Calculated properties

| Crystal | Space group | Functional | Hole effective mass (harmonic mean over directions) [mₑ] |
|---|---|---|---|
| KLi3H4Se4 | No. 3 | r²SCAN | 1.128 |